compound  space group  case  functional  result
palmierite-type Ba3Nb2O8  R-3m  Ge substituting for O (2-fold site), 1 in 32  HISS  calculated widest gap near the Fermi level 2.296 eV; calculated gap between filled and empty levels 2.296 eV; net spin moment of the cell 2 μB; largest spin moment on one atom 0.653 μB
Sc₂SbTe  P4/mmm  (1 1 0) surface, 14.5 Å film  sX-LDA  density of states within about 0.2 eV of the Fermi level 0.421 states/eV per atom